Computed values

[r2SCAN on r2SCAN+rVV10 geometries] ZrSiO₄ in non-crystalline form, reaction Si-O + NH3 → Si-NH2 + H-O of one molecule with one Si-O bond, at one 1.64 Å bond picked as typical, with the attacked Si bonded to 4 O, and the leaving O to 1 Si and 2 Zr at angles of 113° and 132° to the bond (remark: not checked against measurements; a learned potential made the glass; other bonds change too; the search is unsure in glasses with a metal): ΔE(free molecule + empty glass → pre-reaction complex) = -0.95 eV
[DD-PBE0 on HSE06 geometries] corundum (Al₂O₃), Na dopant on an Al site (Na_Al), charge +1, spin 3/2, about C3 symmetry, nucleus: Na with 6 O at 2.12 to 2.23 Å, part of the defect, 2.12 Å from the atom with the most spin (remark: the ground state is unsure; the isotropic part lacks core polarization): isotropic hyperfine constant A_iso of ²³Na = 13.8 MHz, anisotropic ²³Na hyperfine constant b (A∥ = a + 2b) = -1.12 MHz
[PBEsol ΔSCF on r2SCAN+rVV10 geometries] α-cristobalite SiO2(101) with 4.9 single silanols per nm², C atom (in a molecule with no bond to the surface; bonded to 3 H and C; one of 3 alike) of intact adsorbed Sb(OEt)3, coverage 0.61 per nm² (remark: not checked against measurements; less sure, as electrons probably drifted into a level that the hole pulls down): core-level C 1s binding-energy shift (relative to C bonded to 3 H and C in gaseous Sb(OEt)3) = 0.05 eV
[r2SCAN+rVV10] AlN(10-10), with one OH on each top Al and one H on each top N, etch step *Al + *OH + HF(g) + HF(g) → *Al-F + HF(g) + H2O(g) (HF turning OH into H2O, with a second HF as the proton's relay), 0.93 nm² cell (remark: not checked against measurements; the surface is metastable, as it has a lower form): reaction barrier measured from the adsorbed initial state = 0.40 eV, ΔETS vs. isolated reactants = -1.22 eV, transition-state energy relative to the adsorbed products = 0.27 eV, overall energy barrier (largest increase from any state to a subsequent one, including desorption) = 1.19 eV
[PBEsol ΔSCF on r2SCAN+rVV10 geometries] (0001)-oriented hexagonal La₂O₃ with a hydroxylated surface carrying 10.0 OH sites per nm², C atom (in C3H7AlO; bonded to 3 H and C; one of 2 alike) of the adsorbed product of the step O-H* + O-AlMe(OiPr)* → (O)2Al(OiPr)* + CH4 (earlier: AlMe2(OiPr) monomer binds at O-H and loses Me as CH4), coverage 0.83 per nm² (remark: not checked against measurements; one of several forms of this termination; the surface is metastable, as it has a lower form; the product may have lower forms; a little less sure, as it converged slowly): C 1s CLS (zero at C attached to 3 H and C in gas-phase Me2AlOiPr) = -1.20 eV
[PBEsol on rescaled r2SCAN geometries] Al₃Ru₂ (#139), one P atom captured by the Al monovacancy, the lowest of the inequivalent Al sites (remark: not checked against measurements): log10 of the vacancy-to-host-atom ratio at which half of the phosphorus is trapped at 100 °C = -80.4, log10 of the vacancy-to-host-atom ratio at which half of the phosphorus is trapped at 400 °C = -44.9, log10 of the vacancy-to-host-atom ratio at which half of the phosphorus is trapped at 800 °C = -28.5
[ωB97M-V/SMD//B3LYP-D4] the aqueous cleavage of the Si-N bond of Si(CH2SiH3)(OH)2-NHSiH3 (a cluster model of SiCN) by F⁻ with NH4⁺, 3 further explicit waters, etchant at 1 mol/L, its parts already together, associative path (remark: this method missed its lab check; ωB97M-V's Si-N barriers are far below those from measured etch rates): free energy of activation ΔG_act (25 °C, max. rise from reactants or any prior minimum) = 51.5 kJ mol⁻¹, per-bond log10 TST rate (rate in s⁻¹) for 1 M preassociated etchant at T = 25 °C = 3.8
[rev-vdW-DF2] MoF₅(ads) → MoF₄(ads) + F(ads) on Mo(110) at a C₂H₅ precoverage of 3.6 nm⁻², 1.12 nm² cell (remark: this method missed its lab check on clean surfaces' barriers): transition-state energy referenced to the vapor-phase reactant = -3.90 eV
[RPBE//rev-vdW-DF2] H adatom on Ru(0001) precovered with 12.6 Si atoms per nm², 1.59 nm² cell (remark: the same calculation in rev-vdW-DF2 missed its lab check on clean surfaces; an adsorbed state may be short-lived; the layer has a lower arrangement that the search missed; the search may have missed a lower arrangement of the layer; the clean surface's cell may differ in width): coverage-induced change in adsorption energy from the clean surface (positive if weaker) = 0.03 eV
[r2SCAN ΔSCF] monoclinic HfO2 (P21/c), La on Hf's site next to interstitial F, charge -2, atom: Hf with 7 O at 2.00 to 2.32 Å and 1 F at 2.24 Å, 2.2 Å from the defect (remark: such values missed their lab check, which had only other elements; the frozen core may make Hf's shifts 10 to 20% too large): ΔEB(Hf 4f) relative to the perfect crystal = -0.39 eV, initial-state component of the hafnium 4f XPS chemical shift, referenced to the defect-free host = -0.36 eV, final-state relaxation contribution to the Hf 4f BE shift from the perfect-lattice value = -0.03 eV
[RPBE//r2SCAN+rVV10] rearranged, initially bare β-Si₃N₄(0001) with 2.7 N/nm² each replaced by 3 Br, removal of one surface atom as SiBr4(g), 1.50 nm² cell (remark: not checked against measurements; a rebuilt layer, which a real surface needn't reach; an upper bound): lowest removal energy found among the sites, with any ligands supplied by the surface = 0.16 eV
[PBEsol (partly with r2SCAN force constants) + T-matrix and Boltzmann transport] 3C-SiC (#216), Co dopant on a C site (Co_C), charge +2, 1 unpaired electron, Co relaxed off the site, like an interstitial beside a vacancy, no free-carrier scattering (remark: the same calculation in r2SCAN missed its lab check on dopants that give free carriers; the defect's scattering is probably a little low; leaves out scattering by the defect's spin or reorientation; may not be converged in the phonon mesh; from a small supercell, whose images affect the defect strongly; the force constants are rough; sensitive to a small gap between the defect's levels): defect concentration for a 10% reduction in lattice thermal conductivity at 300 K = 1.6e+18 cm⁻³, defect concentration for a 50% reduction in lattice thermal conductivity at 300 K = 2.8e+19 cm⁻³
[harmonic transition-state theory on r2SCAN+rVV10//rev-vdW-DF2] reaction Co(tmeda)Cl2* + BH2* → Co(tmeda)Cl* + BH2Cl* on Co(0001), tmeda: tetramethylethylenediamine (remark: the same calculation in rev-vdW-DF2 missed its lab check on barriers; a pose with a barely broken bond is lower; its magnetic state may differ from rev-vdW-DF2's; the barrier may be far too high, as the path may not begin at the reactant's lowest pose; the path's real top is probably higher; only an estimate, as no saddle converged; further bonds break past the saddle): log10 of the reverse rate coefficient in s⁻¹ per surface site at 300 °C, for unit coverages of the reacting species = 1.2
[HSE06] Ge₄SeS₃ (#2), Cr interstitial defect (Crᵢ), an ordered alloy (remark: a lower state may be missing; a charge may not be stable; this method missed its lab check): upper limit of the stable charge-state range = 3 e
[rev-vdW-DF2//r2SCAN+rVV10] amorphous Ta2O5 with 4.7 OH per nm², reaction O-H* + O-Ti(OiPr)3* → (O)2Ti(OiPr)2* + iPrOH (later ligand exchange; following O-H* + Ti(OiPr)4 → O-Ti(OiPr)3* + iPrOH; the grafted Ti is bonded to two O and one OH of the surface), 1.27 nm² cell (remark: r2SCAN+rVV10 missed its lab check on barriers; one patch of a glass that a learned potential made; the path ends above the lowest product, and the step's own rise may be far lower): overall energy barrier including desorption (largest rise from any state to a later one) = 1.70 eV
[r2SCAN] monoclinic ZrO₂ (#14), complex formed by a Ga dopant on a Zr site and a Cl dopant on an O site (Ga_Zr–Cl_O), charge -2, on the O site with 3 Zr at 2.05 to 2.16 Å: Bader charge on a single O atom at 3.8 Å from the defect centre = -1.30 e, Bader charge on a single O atom at 3.9 Å from the defect centre = -1.36 e, Bader charge on a single Zr atom at 4.4 Å from the defect centre = 2.67 e, Bader charge on a single Zr atom at 5.0 Å from the defect centre = 2.65 e
[PBEsol on r2SCAN geometries] Ti₃AlC(001)–amorphous HfO₂–Ti₃AlC(001) junction, Ti vacancy (in the electrode's outer plane; nearest its centre are C at 2.1 Å, O at 2.2 Å and Ti at 2.8 Å) in a stack (remark: atoms' shifts narrowly missed their lab check; one small model of the interface; the stack's own moments are left out): defect-induced initial-state ΔEB(O 1s) for one atom at a distance of 3.9 Å from the defect center = -0.03 eV, defect-induced initial-state ΔEB(Ti 2p) for one atom at a distance of 4.0 Å from the defect center = 0.01 eV
[r2SCAN] interstitial-type C defect near the boundary of non-crystalline HfO₂ on non-crystalline InGaZn₄O₇, 4.5 Å into the amorphous InGaZn4O7 from interface 2, bonded to 3 O at charge +4, bonded to 1 Ga + 2 O at charge +2 (remark: one site in one model; the glass itself may hold the carrier; not converged with the cell's size; the same calculation in HSE06 missed its lab check): (+4/+2) charge transition level above the VBM of amorphous InGaZn₄O₇ = 1.22 eV
[PBE0-D3(BJ)//ωB97X-D3(BJ)] gas-phase ligand exchange Ir(Me-amd)(CO)2 + SiH3N(CH3)2 → Ir(N(CH3)2)(CO)2 + SiH3N(C(CH3)(NCH3))(CH3), Me-amd: N,N'-dimethylacetamidinate (remark: not checked against measurements; a far lower saddle may exist): singlet TS enthalpy at 298 K with respect to the isolated reactants (step 1 of 2) = 28.2 kJ mol⁻¹
[optB88-vdW//rev-vdW-DF2] reaction CH3OH* → CH3* + OH* on Ir(211) precovered with 1.6 (MeCp) per nm², 1.82 nm² cell (remark: the same calculation in rev-vdW-DF2 missed its lab check on clean surfaces' barriers; a lower path, on which other bonds change too, may exist; the clean surface's cell may differ in width): transition-state destabilisation relative to the clean surface, both energies referenced to the gas (positive = less stable) = 0.14 eV
[r2SCAN + harmonic transition-state theory] Al₃Nb (#139), interstitial He (Heᵢ) diffusion, in the fastest direction, within the (001) plane (remark: not checked against measurements; one hop wasn't confirmed by a DFT saddle, so a barrier may be higher; most of the impurity would be trapped at vacancies, so a measured diffusivity would be lower): log10 diffusivity (m²/s, T = 100 °C) = -17.1, log10 diffusivity (m²/s, T = 400 °C) = -12.0, log10 diffusivity (m²/s, T = 800 °C) = -9.7, apparent activation energy of the diffusion coefficient at 400 °C = 0.85 eV, log10 of the diffusion pre-exponential factor D0 (m²/s) at 400 °C = -5.7
[a mean-field microkinetic model on r2SCAN+rVV10//rev-vdW-DF2 (worse than guessing on published processes)] thermal ALD of CuAl on Al/Cu-terminated η2-CuAl(001) (axes b < c < a) from Cu(hfac)2, then AlCl3, then H2, doses: 10 Pa for 2 s then 100 Pa for 10 s then 100 Pa for 10 s, with 5 s purges, hfac: hexafluoroacetylacetonate (remark: this model missed its lab check; the precursor already loosens a ligand as it lands; the model has no sink for the precursor's carbon, so any that stays limits growth; saturation is unsure, as dense layers rebuild the surface; no growth of CuAl, with solid Al2O3 favoured; that may be false, as this functional puts deposition too far uphill): net growth per cycle (GPC) of Al at 100 °C = 0.00 atoms/nm², net growth per cycle (GPC) of Cu at 100 °C = 0.00 atoms/nm², net growth per cycle (GPC) of Al at 200 °C = 0.00 atoms/nm², net growth per cycle (GPC) of Cu at 200 °C = 0.00 atoms/nm², net growth per cycle (GPC) of Al at 300 °C = 0.00 atoms/nm², net growth per cycle (GPC) of Cu at 300 °C = 0.0059 atoms/nm²
[HSE06] F on O's site in amorphous In-Ga-Zn oxide (In:Ga:Zn = 1:2:1), mean over sites (remark: a learned potential made the glass; not checked against measurements; a lower hop is often missed; one hop doesn't show how mobile it is): minimum F jump barrier, charge state +1 = 1.80 eV
[LDA] Gd-substituted Pbca HfO₂ (antipolar orthorhombic), Gd/(all cations) = 6.25%, compensating O vacancy site fraction = 1.56%, clamped to the polar phase's (111) plane at +1% biaxial strain, in its own lowest orientation, one quasi-random Hf30Gd2O63 cell (remark: not checked against measurements): film energy relative to the polar orthorhombic phase (Pca2_1) film = -10.1 meV per formula unit
[r2SCAN on PBEsol geometries] W (#229), randomly distributed F_W substitutional defects, 12.0 per 100 lattice sites (remark: the lattice partly rebuilt itself on relaxing): rough proportion of the projected density of states (PDOS) at the Fermi energy due to tungsten = 98 %, rough proportion of the projected density of states (PDOS) at the Fermi energy due to fluorine = 2 %
[HSE06] Al₇BN₈ (#8), Ta interstitial defect (Taᵢ), an ordered alloy (remark: the guest may have taken a host atom's site): nearest-neighbour Ta–N distance, charge state +3 = 1.96 Å, nearest-neighbour Ta–N distance, charge state +2 = 2.05 Å
[r2SCAN+rVV10] Sc-substituted m-phase HfO₂ (P21/c) with a Sc cation fraction of 6.25% and a compensating O-vacancy fraction of 1.56%, clamped to the polar phase's (111) plane at 0% biaxial strain, in its own lowest orientation, one quasi-random Hf30Sc2O63 cell (remark: not checked against measurements; the monoclinic phase is strongly distorted): film energy relative to the polar orthorhombic phase (Pca2_1) film = 43.1 meV per formula unit
[ωB97M-V/SMD//B3LYP-D4] second TS in aqueous-phase acid hydrolysis of the Si-N linkage of the Si(OH)₃-NHSiH₃ silicon nitride cluster by H₃O⁺, 1 further explicit water, etchant at 1 mol/L, associative path; at this point: Si-N breaks and H transfer: WBI(Si–N_leaving) = 0.14, partial charge on the central Si from IAO population analysis = 1.94 e, IAO partial charge of the leaving nitrogen atom = -1.00 e
[r2SCAN+rVV10] CuCl₂ (001), reaction Cu* + 2 Cl* + CH3COOH(g) → Cu vacancy + CuCl(CH3COO)(g) + HCl(g) at a top Cu atom (originally bonded to 4 Cl), 1.67 nm² cell (remark: this method missed its lab check on which materials etch; a lower magnetic state may exist): energy change of the overall reaction per etched atom = 3.51 eV
[r2SCAN+rVV10] hydroxylated bixbyite-type In₂O₃(111), 3.4 bridging OH/nm², etch step *In + *OH + HBr(g) → *In-Br + H2O(g) (HBr turning OH into H2O), 1.78 nm² cell (remark: not checked against measurements): energy of the separated products relative to the separated reactants = -0.81 eV, ΔE on going from isolated reactants to isolated products at the preferred site among those tested = -1.27 eV, final-state energy relative to the separated reactants (products still adsorbed) = -1.86 eV
[HSE06 + one-dimensional multiphonon theory] Si-I, complex formed by a substitutional N atom and a substitutional B atom (N_Si–B_Si), net spin 0 μB at charge 0 and 1 μB at charge -1 (remark: such values missed their lab check badly, and real capture can be far faster): direct MPE electron capture cross section at 300 K (initial charge 0) = 1.4e-14 cm², direct MPE electron capture cross section at 150 K (initial charge 0) = 1.5e-14 cm², direct MPE electron capture cross section at 450 K (initial charge 0) = 1.4e-14 cm², direct multiphonon rate coefficient for electron capture at T = 300 K into the defect with initial charge q = 0 = 2.9e-07 cm³/s, activation energy of the electron capture cross-section near 300 K, charge state 0 = 0.00 eV
[HSE06] sinoite (Si₂N₂O), O antisite on the N site (O_N), net spin 0 μB at charge +1 and 1 μB at charge 0 (remark: one charge is never the lowest (negative U); one vibration describes it poorly; such values missed their lab check): mean number of phonons emitted (Huang–Rhys factor) on relaxing in charge state +1 from the charge 0 geometry = 48, effective vibrational energy ħΩ of the charge +1 state along the +1/0 configuration coordinate = 59 meV, effective vibrational energy ħΩ of the charge 0 state along the +1/0 configuration coordinate = 45 meV, 0 K emission peak width (FWHM) for capture of a VBM hole by the 0 charge state = 0.62 eV